DFT results

r2SCAN+rVV10 shifted to the HSE06 gap gives Rb2CoS2 [Ibam] a threshold energy for direct absorption of 1 per micrometer of 3.75 eV, a calculated onset–gap separation (E_onset − E_gap) of 0.01 eV, a threshold energy for direct absorption of 10 per micrometer of 3.75 eV, a direct-transition absorption coefficient α(589 nm) of 0.00 per μm and a maximum theoretical PV efficiency for a 0.5-micrometer-thick absorber (direct absorption only) of 0.4 %.

r2SCAN+rVV10 shifted to the HSE06 gap gives C10H14Cu2N4O8 [P-1] a threshold energy for direct absorption of 1 per micrometer of 4.13 eV, a calculated onset–gap separation (E_onset − E_gap) of 0.04 eV, a threshold energy for direct absorption of 10 per micrometer of 4.14 eV, a direct-transition absorption coefficient α(589 nm) of 0.00 per μm and a maximum theoretical PV efficiency for a 0.5-micrometer-thick absorber (direct absorption only) of 0.0 %.

r2SCAN+U+rVV10 shifted to the HSE06 gap gives HfVCl6 [P-31c, no. 163] a threshold energy for direct absorption of 1 per micrometer of 3.33 eV, a calculated onset–gap separation (E_onset − E_gap) of 0.05 eV, a threshold energy for direct absorption of 10 per micrometer of 3.45 eV, a direct-transition absorption coefficient α(589 nm) of 0.00 per μm and a maximum theoretical PV efficiency for a 0.5-micrometer-thick absorber (direct absorption only) of 1.8 %.

r2SCAN shifted to the HSE06 gap predicts that Y4Si2O7S3 [I4_1/amd, no. 141] has a threshold energy for direct absorption of 1 per micrometer of 3.93 eV, a calculated onset–gap separation (E_onset − E_gap) of 0.40 eV, a threshold energy for direct absorption of 10 per micrometer of 4.34 eV, a direct-transition absorption coefficient α(589 nm) of 0.00 per μm and a maximum theoretical PV efficiency for a 0.5-micrometer-thick absorber (direct absorption only) of 0.1 %.

r2SCAN+rVV10 shifted to the HSE06 gap predicts that C8H24Br2N4 [P2_1/c, no. 14] has a threshold energy for direct absorption of 1 per micrometer of 6.31 eV, a calculated onset–gap separation (E_onset − E_gap) of 0.09 eV, a threshold energy for direct absorption of 10 per micrometer of 6.65 eV, a direct-transition absorption coefficient α(589 nm) of 0.00 per μm and a maximum theoretical PV efficiency for a 0.5-micrometer-thick absorber (direct absorption only) of 0.0 %.

r2SCAN+rVV10 shifted to the HSE06 gap gives Na2LiTlBr4 [Cmcm, no. 63] a threshold energy for direct absorption of 1 per micrometer of 5.03 eV, a calculated onset–gap separation (E_onset − E_gap) of 0.08 eV, a threshold energy for direct absorption of 10 per micrometer of 5.19 eV, a direct-transition absorption coefficient α(589 nm) of 0.00 per μm and a maximum theoretical PV efficiency for a 0.5-micrometer-thick absorber (direct absorption only) of 0.0 %.

r2SCAN+rVV10 shifted to the HSE06 gap gives C8H14N2O9Sr [C2/c, no. 15] a threshold energy for direct absorption of 1 per micrometer of 6.11 eV, a calculated onset–gap separation (E_onset − E_gap) of 0.07 eV, a threshold energy for direct absorption of 10 per micrometer of 6.22 eV, a direct-transition absorption coefficient α(589 nm) of 0.00 per μm and a maximum theoretical PV efficiency for a 0.5-micrometer-thick absorber (direct absorption only) of 0.0 %.

r2SCAN+rVV10 shifted to the HSE06 gap gives C12H12ErNaO12 [C2221] (remark: 4f levels left out) a threshold energy for direct absorption of 1 per micrometer of 4.46 eV, a calculated onset–gap separation (E_onset − E_gap) of 0.70 eV, a threshold energy for direct absorption of 10 per micrometer of 4.50 eV, a direct-transition absorption coefficient α(589 nm) of 0.00 per μm and a maximum theoretical PV efficiency for a 0.5-micrometer-thick absorber (direct absorption only) of 0.0 %.

r2SCAN+U+rVV10 shifted to the HSE06 gap gives Ca3MnBr2Cl6 [C2/m, no. 12] a threshold energy for direct absorption of 1 per micrometer of 6.06 eV, a calculated onset–gap separation (E_onset − E_gap) of 0.74 eV, a threshold energy for direct absorption of 10 per micrometer of 6.75 eV, a direct-transition absorption coefficient α(589 nm) of 0.00 per μm and a maximum theoretical PV efficiency for a 0.5-micrometer-thick absorber (direct absorption only) of 0.0 %.

r2SCAN shifted to the HSE06 gap predicts that SrCu2(TeO3)2Cl2 [P21] has a threshold energy for direct absorption of 1 per micrometer of 3.39 eV, a calculated onset–gap separation (E_onset − E_gap) of 0.00 eV, a threshold energy for direct absorption of 10 per micrometer of 3.69 eV, a direct-transition absorption coefficient α(589 nm) of 0.00 per μm and a maximum theoretical PV efficiency for a 0.5-micrometer-thick absorber (direct absorption only) of 1.7 %.

r2SCAN shifted to the HSE06 gap gives KGd(SO4)2 [P-1, no. 2] a threshold energy for direct absorption of 1 per micrometer of 7.46 eV, a calculated onset–gap separation (E_onset − E_gap) of 0.08 eV, a threshold energy for direct absorption of 10 per micrometer of 9.31 eV, a direct-transition absorption coefficient α(589 nm) of 0.00 per μm and a maximum theoretical PV efficiency for a 0.5-micrometer-thick absorber (direct absorption only) of 0.0 %.

r2SCAN shifted to the HSE06 gap gives Fr2Li2SiO4 [P-1, no. 2] a threshold energy for direct absorption of 1 per micrometer of 5.48 eV, a calculated onset–gap separation (E_onset − E_gap) of 0.81 eV, a threshold energy for direct absorption of 10 per micrometer of 6.18 eV, a direct-transition absorption coefficient α(589 nm) of 0.00 per μm and a maximum theoretical PV efficiency for a 0.5-micrometer-thick absorber (direct absorption only) of 0.0 %.

r2SCAN shifted to the HSE06 gap gives Lu6SeO12 [R-3, no. 148] a threshold energy for direct absorption of 1 per micrometer of 3.94 eV, a calculated onset–gap separation (E_onset − E_gap) of 0.30 eV, a threshold energy for direct absorption of 10 per micrometer of 5.67 eV, a direct-transition absorption coefficient α(589 nm) of 0.00 per μm and a maximum theoretical PV efficiency for a 0.5-micrometer-thick absorber (direct absorption only) of 0.2 %.

r2SCAN+U shifted to the HSE06 gap predicts that Na2Co(AsO4)(CO3) [P2_1/m, no. 11] has a threshold energy for direct absorption of 1 per micrometer of 4.40 eV, a calculated onset–gap separation (E_onset − E_gap) of 0.37 eV, a threshold energy for direct absorption of 10 per micrometer of 4.69 eV, a direct-transition absorption coefficient α(589 nm) of 0.00 per μm and a maximum theoretical PV efficiency for a 0.5-micrometer-thick absorber (direct absorption only) of 0.0 %.

r2SCAN+rVV10 shifted to the HSE06 gap predicts that C8H7N3O4 [P-1, no. 2] has a threshold energy for direct absorption of 1 per micrometer of 3.72 eV, a calculated onset–gap separation (E_onset − E_gap) of 0.34 eV, a threshold energy for direct absorption of 10 per micrometer of 4.63 eV, a direct-transition absorption coefficient α(589 nm) of 0.00 per μm and a maximum theoretical PV efficiency for a 0.5-micrometer-thick absorber (direct absorption only) of 1.0 %.

r2SCAN+rVV10 shifted to the HSE06 gap gives CsErS2 [P63/mmc] (remark: 4f levels left out) a threshold energy for direct absorption of 1 per micrometer of 3.82 eV, a calculated onset–gap separation (E_onset − E_gap) of 0.74 eV, a threshold energy for direct absorption of 10 per micrometer of 3.96 eV, a direct-transition absorption coefficient α(589 nm) of 0.00 per μm and a maximum theoretical PV efficiency for a 0.5-micrometer-thick absorber (direct absorption only) of 0.2 %.

r2SCAN shifted to the HSE06 gap with spin–orbit coupling gives Rb2Pb(SeO4)2 [R-3m, no. 166] a threshold energy for direct absorption of 1 per micrometer of 5.26 eV, a calculated onset–gap separation (E_onset − E_gap) of 0.36 eV, a threshold energy for direct absorption of 10 per micrometer of 5.27 eV, a direct-transition absorption coefficient α(589 nm) of 0.00 per μm and a maximum theoretical PV efficiency for a 0.5-micrometer-thick absorber (direct absorption only) of 0.0 %.

r2SCAN+rVV10 shifted to the HSE06 gap gives C14H18Br4GeN2 [C2/m, no. 12] a threshold energy for direct absorption of 1 per micrometer of 3.52 eV, a calculated onset–gap separation (E_onset − E_gap) of 0.58 eV, a threshold energy for direct absorption of 10 per micrometer of 4.98 eV, a direct-transition absorption coefficient α(589 nm) of 0.00 per μm and a maximum theoretical PV efficiency for a 0.5-micrometer-thick absorber (direct absorption only) of 1.0 %.

r2SCAN+rVV10 shifted to the HSE06 gap predicts that KCaBeBr5 [C2/c, no. 15] has a threshold energy for direct absorption of 1 per micrometer of 6.02 eV, a calculated onset–gap separation (E_onset − E_gap) of 0.12 eV, a threshold energy for direct absorption of 10 per micrometer of 6.42 eV, a direct-transition absorption coefficient α(589 nm) of 0.00 per μm and a maximum theoretical PV efficiency for a 0.5-micrometer-thick absorber (direct absorption only) of 0.0 %.

r2SCAN shifted to the HSE06 gap predicts that Cs2RbSrF5 [Immm] has a threshold energy for direct absorption of 1 per micrometer of 7.26 eV, a calculated onset–gap separation (E_onset − E_gap) of 0.12 eV, a threshold energy for direct absorption of 10 per micrometer of 8.57 eV, a direct-transition absorption coefficient α(589 nm) of 0.00 per μm and a maximum theoretical PV efficiency for a 0.5-micrometer-thick absorber (direct absorption only) of 0.0 %.

r2SCAN shifted to the HSE06 gap with spin–orbit coupling gives CsTl3Cl4 [Cmmm] a threshold energy for direct absorption of 1 per micrometer of 3.35 eV, a calculated onset–gap separation (E_onset − E_gap) of 0.04 eV, a threshold energy for direct absorption of 10 per micrometer of 4.12 eV, a direct-transition absorption coefficient α(589 nm) of 0.00 per μm and a maximum theoretical PV efficiency for a 0.5-micrometer-thick absorber (direct absorption only) of 1.9 %.

r2SCAN shifted to the HSE06 gap with spin–orbit coupling gives Na4HgI4 [I4/m, no. 87] a threshold energy for direct absorption of 1 per micrometer of 4.18 eV, a calculated onset–gap separation (E_onset − E_gap) of 0.01 eV, a threshold energy for direct absorption of 10 per micrometer of 4.28 eV, a direct-transition absorption coefficient α(589 nm) of 0.00 per μm and a maximum theoretical PV efficiency for a 0.5-micrometer-thick absorber (direct absorption only) of 0.0 %.

r2SCAN+U shifted to the HSE06 gap gives Li4NiSeO6 [C2, no. 5] a threshold energy for direct absorption of 1 per micrometer of 4.66 eV, a calculated onset–gap separation (E_onset − E_gap) of 0.77 eV, a threshold energy for direct absorption of 10 per micrometer of 5.33 eV, a direct-transition absorption coefficient α(589 nm) of 0.00 per μm and a maximum theoretical PV efficiency for a 0.5-micrometer-thick absorber (direct absorption only) of 0.0 %.

r2SCAN shifted to the HSE06 gap gives AgAlS2 [Pna2_1, no. 33] a threshold energy for direct absorption of 1 per micrometer of 3.44 eV, a calculated onset–gap separation (E_onset − E_gap) of 0.12 eV, a threshold energy for direct absorption of 10 per micrometer of 4.59 eV, a direct-transition absorption coefficient α(589 nm) of 0.00 per μm and a maximum theoretical PV efficiency for a 0.5-micrometer-thick absorber (direct absorption only) of 1.6 %.